According to LAK, an YScInN$_{3}$(010) slab in Pmmn (film 11.8 angstroms in thickness) has a calculated E$_{gap}$ of 1.71 eV.
At the r2SCAN level, CrRh$_{3}$ in Pm-3m shows an average DOS within approximately ±0.4 eV of the Fermi level of 1.010 states/eV per atom, a spin polarization around the Fermi energy of 24.69 % and a maximum local spin moment of 2.804 μB.